DFT results

* SiF$_{4}$ on W(110) precovered with 0.5 ML O in threefold hollow sites, (2×1) cell, molecular adsorbate, areal density 0.88 nm⁻²: rev-vdW-DF2 (remark: not checked against measurements) adsorption energy (negative if bound) -0.26 eV
* electron-impact fragmentation of OsO$_{2}$Cl gas into the cation OsO$_{2}$⁺ and the atomic anion Cl⁻: ωB97M-V//ωB97X-D3(BJ) (remark: not checked against measurements; spin-contaminated) thermochemical threshold energy at 0 K 10.50 eV